Simulation summary

Q: What does PBEsol on rescaled r2SCAN geometries give for cleavage along a (10-10) plane doped with Y at Al sites in hexagonal AlN (aluminium nitride) in P63mc (hexagonal wurtzite, yttrium sheet concentration 1.62 atoms per nm² or 1 for every 4 primitive 2D cells, uncharged cell, split between atomic planes spaced 1.79 Å, each surface exposing both Al and N) (remark: not checked against measurements)?
A: The change in unrelaxed cleavage energy per Y atom with respect to the pristine crystal is -1.21 eV, the σ_max of the rigid traction–separation curve (estimated at the r²SCAN peak position) is 39.5 GPa and the relative shift of the maximum traction from the pure-crystal value, estimated at the opening of maximum traction in r2SCAN is -6.1 %.